When NaInCu$_{2}$O$_{4}$ (Amm2) is calculated with MACE-MPA-0 (machine-learned potential), the softest optical mode frequency at q = 0 (negative if unstable) is -161.7 1/cm.

We ran SevenNet-0 (machine-learned potential) on AlNbO$_{4}$ (Pbcn) (+1.2% biaxial strain in the (001) plane) and found that its volume per atom is 10.5 Å^3/atom.